Computed values

DFT (PBE) gives Fe₃Pt₃Pd₂Ni₄ in Pmm2 (+3.38% shear strain between [010] and [100]) a mean nearest-neighbour (NN) spacing of 2.565 angstrom, a smallest first-neighbour distance of iron of 2.482 angstrom and a longest Fe bond length in the first coordination shell of 2.775 angstrom.
DFT (PBE) gives MgZnO₂ in Pmn2₁ (-2.4% uniaxial strain along [001], other dimensions held) a mean nearest-neighbour (NN) spacing of 1.977 angstrom, a smallest first-neighbour distance of oxygen of 1.966 angstrom and a longest O bond length in the first coordination shell of 1.999 angstrom.
DFT (PBEsol) predicts that Co2NiCu2 in Imm2 (+1% biaxial strain in the (010) plane, other dimensions held) has a mean nearest-neighbour (NN) spacing of 2.452 angstrom, a smallest first-neighbour distance of copper of 2.451 angstrom and a longest Cu bond length in the first coordination shell of 2.519 angstrom.
DFT (PBEsol) gives lithium metatitanate in Immm (+2.25% shear strain between [001] and [100]) a mean nearest-neighbour (NN) spacing of 1.969 angstrom, a smallest first-neighbour distance of oxygen of 1.959 angstrom and a longest O bond length in the first coordination shell of 2.221 angstrom.
DFT (r2SCAN) gives beta-quartz silicon dioxide (+4.5% uniaxial strain along [1-100], other dimensions held) a mean nearest-neighbour (NN) spacing of 1.625 angstrom, a smallest first-neighbour distance of oxygen of 1.619 angstrom and a longest O bond length in the first coordination shell of 1.630 angstrom.
DFT (PBEsol) gives tetragonal hafnium dioxide (+3% uniaxial strain along [001], other dimensions held) a mean nearest-neighbour (NN) spacing of 2.048 angstrom, a smallest first-neighbour distance of hafnium of 2.048 angstrom and a longest Hf bond length in the first coordination shell of 2.048 angstrom.
DFT (PBEsol) gives a 2D slab of GeGa₂Te₄ a mean nearest-neighbour (NN) spacing of 2.759 angstrom, a height difference Δz between the highest and lowest atoms of 10.06 angstrom, a unit-cell parameter a of 4.003 angstrom and an average distance from the Ga site to its 6 nearest neighbors of 2.837 angstrom.
DFT (PBE) gives α-zirconium (+1% uniaxial strain along [0001], other dimensions held) a mean nearest-neighbour (NN) spacing of 3.212 angstrom, a smallest first-neighbour distance of zirconium of 3.212 angstrom and a longest Zr bond length in the first coordination shell of 3.231 angstrom.